Calculated properties

| Formula | Space group | Functional | Remark | Energy of mixing from TaGa3 and TaAg3 in the I4/mmm structure [meV/atom] |
|---|---|---|---|---|
| Ta2GaAg5 | P-4m2 | MACE-MPA-0 (machine-learned potential) | doubtful: the cell and its end members may not have kept one structure | 19.64 |
| TaGa2Ag | Fmmm | DFT (LDA) | doubtful: it includes the strain energy of another functional's geometry | 226.8 |